Simulation summary

Task: estimate the r2SCAN+D3(BJ) result for ZnSe (#225).
Answer: bulk modulus 85 GPa
Experiment gives ZnSe (F-43m) a bulk modulus of 61.8 GPa.